Computed values

Q: What does r2SCAN give for Ba2(O2)F2 (C2/m)?
A: The electron mass (along b) is 0.68 m_e, the electron mass (at 9° from [10−1]) is 1.2 m_e and the electron mass (at 9° from [101]) is 9.5 m_e.

Q: What does r2SCAN give for CuCr5Se8 (F-43m)?
A: The net moment is 1.07 μB per atom.

Task: estimate the r2SCAN result for Ti3IrGa2 (C2/c).
Answer: electrons per atom (filled shells, Ga 4p) 2.5 and band centre from the Fermi level (filled shells, Ga 4p) -3.35 eV

Q: What does r²SCAN with spin–orbit coupling give for Sr3ThS7 (Imm2)?
A: The valence spin splitting is 9 meV and the conduction spin splitting is 0.00 meV.

Task: estimate the r²SCAN+U result for FeTiTaO6 (P4_2nm).
Answer: mean electron mass 6.10 electron masses

Task: estimate the r2SCAN result for MgFeRuP2 (I-4m2).
Answer: electrons per atom (filled shells, Fe 3d) 7.1, band centre from the Fermi level (filled shells, Fe 3d) -2.09 eV, electrons per atom (filled shells, Ru 4d) 7.6, band centre from the Fermi level (filled shells, Ru 4d) -3.49 eV, electrons per atom (filled shells, P 3p) 3.7 and band centre from the Fermi level (filled shells, P 3p) -5.50 eV

Task: estimate the r²SCAN+rVV10 result for C15H15NO3S (P-1).
Answer: volume 9.3 Å³ per atom

Task: estimate the r2SCAN result for Hf2CoIn (C2/m).
Answer: mean Bader charge (Hf) 1.18 e, mean Bader charge (Co) -1.63 e and mean Bader charge (In) -0.73 e

Task: estimate the r2SCAN result for Sr2CaPdPt8 (R-3m).
Answer: colour CIELAB (L*) 82, colour CIELAB (a*) -1, colour CIELAB (b*) 6 and colour CIELAB (C*) 6

Task: estimate the r2SCAN result for SrCu2In2 (C2/m).
Answer: reflectance (450 nm) 48 %, reflectance (550 nm) 48 %, reflectance (633 nm) 58 % and reflectance (650 nm) 61 %

Q: What does r2SCAN give for Li2Pd3Al (P-3m1)?
A: The interband ε2 (3 eV) is 8.1 and the interband ε2 (5 eV) is 4.5.

Q: What does r²SCAN shifted to the HSE06 gap give for gamma-P3N5 (Imm2)?
A: The onset of direct absorption at 1 per μm is 4.88 eV, the computed onset above band gap is 0.75 eV, the onset of direct absorption at 10 per μm is 5.79 eV, the direct absorption at 589 nm is 0.00 per μm and the efficiency of an ideal solar cell 0.5 μm thick by direct absorption is 0.0 %.